{"formula": "MgAlCrO4 spinel", "sg": "Imma", "case": "temperature: 300, mass of: Mg, mass: 58.9", "xc": "Boltzmann equation in r2SCAN, with Mg's mass set to 58.9", "average frequency-normalised phonon broadening at 300 K from Boltzmann transport in r2SCAN with a modified mass for one element [%]": 0.65, "off-diagonal share of the phonon thermal conductivity at 300 K from r2SCAN Boltzmann transport with one atomic species assigned a different mass [%]": 1.15, "Γ_4ph/Γ_total of heat-carrying phonons at 300 K (r2SCAN, BTE, mass of one element changed) [%]": 2.2, "mean free path above which phonons carry half of the heat at 300 K (Boltzmann transport equation, r²SCAN, altered mass for one element) [nm]": 138.8}